Calculated properties

1. HfZrO₄ (#2), Re(Hf), an ordered alloy: DD-RSH-CAM highest stable charge q 3 e, lowest value of q among the stable charge states -3 e